Computed values

Within r²SCAN, C on Si's site next to Hf on Si's site in beta-Si3N4 [P63/m] (charge -2, C1 symmetry, atom: the defect's C, with 2 N and 1 Si as neighbours) is found to have an Einstein frequency along the stiffest axis (all other atoms fixed) of 1218 1/cm, a second-highest vibrational wavenumber from the single-atom partial Hessian (all other atoms frozen) of 983 1/cm and a lowest principal Einstein frequency of the atom with the rest of the lattice held fixed of 510 1/cm.